| formula | space group | case | theory | remark | γ_surf [J m-2] |
|---|---|---|---|---|---|
| tetragonal Ti2Co2Pd (100) | P4/mbm, No. 127 | 13.5 Å film | r2SCAN+rVV10 | - | 2.59 |
| ScNiSn | Pnma | (100) surface, 9.9 Å film | HSE06 | doubtful: it includes the strain energy of another functional's geometry | 1.68 |
| ScZrNi2 | Fm-3m | (110) surface, 6.7 Å film | optB86b-vdW | doubtful: it includes the strain energy of another functional's geometry | 1.66 |
| cubic Y2CoZn (110) | Fm-3m, No. 225 | 9.6 Å film | HSE06 | doubtful: it includes the strain energy of another functional's geometry | 1.21 |
| tetragonal LaAg4Al2 (100) | I4/mmm, No. 139 | 7.0 Å film | r2SCAN | - | 1.10 |
| rhombohedral lutetium(III) telluride (11-20) | R-3, No. 148 | 14.6 Å film | HSE06 | - | 0.54 |
| monoclinic La6PAs5 (010) | C2/m, No. 12 | 19.4 Å film | r2SCAN | - | 1.21 |
| rhombohedral Mo3Co3Al2 (10-10) | R32, No. 155 | 4.0 Å film | optB88-vdW | doubtful: it includes the strain energy of another functional's geometry | 2.33 |
| monoclinic Li3Ba2NbN4 (001) | C2/c, No. 15 | 19.1 Å film | r2SCAN | - | 0.93 |
| rhombohedral Pt2AgCu4 (11-20) | R3m, No. 160 | 5.4 Å film | PET-MAD-S 1.6 (machine-learned potential) | - | 1.79 |
| Ta4In | C2/m | (100) surface, 13.5 Å film | r2SCAN | - | 3.45 |
| monoclinic Au7Ag5 (010) | C2/m, No. 12 | 13.0 Å film | BEEF-vdW | doubtful: it includes the strain energy of another functional's geometry | 0.89 |